formula, system, theory, remark, result
surface Al vacancy on P21/m AuAl(10-1) with Al/Au termination, "ideally cut from the bulk at the most stable terminating plane, unit-cell β of 92°", r2SCAN + transition-state theory with r2SCAN vibrations, this method missed its lab check on pure metals' adatoms; a lower path may exist; a lower form of the defect may exist; may depend on the cell's size; this ideal face wouldn't be stable in equilibrium, "log10 D_defect (cm²/s) at 300 °C, ∥ [010] -5.8; log10 of the surface mass-transport diffusivity δD (cm³/s) at 100 °C along [010], stoichiometric crystal -24.9; log10 of the surface mass-transport diffusivity δD (cm³/s) at 300 °C along [010], stoichiometric crystal -19.6; log10 of the surface mass-transport diffusivity δD (cm³/s) at 400 °C along [010], stoichiometric crystal -18.1"
gas-phase dissociative electron attachment e⁻ + SnCl3(NEt2) → SnCl3 + NEt2⁻, -, PBE0-D3(BJ)//ωB97X-D3(BJ), not checked against measurements, thermochemical onset at 0 K 1.79 eV
removal of one fluorine atom from an isolated ZrF3(NH2) molecule to leave ZrF2(NH2), -, ωB97M-V//ωB97X-D3(BJ), not checked against measurements, bond dissociation energy (BDE) at 0 K 6.68 eV
F on O's site in amorphous In-Zn oxide (In:Zn = 1:2), "at an O site originally bonded to Zn at 2.02 Å, Zn at 2.04 Å, In at 2.09 Å, In at 2.16 Å, Fermi level at the conduction band minimum, against ½F2 and ½O2", DD-PBE0, a learned potential made the glass; not checked against measurements; one site in one model, formation energy in charge state +1 -1.19 eV